When Cs5As2Br2 (Cmce, no. 64) is calculated with HSE, the maximum absolute local magnetic moment on As (atomic-sphere integration) is 0.14 Bohr magnetons.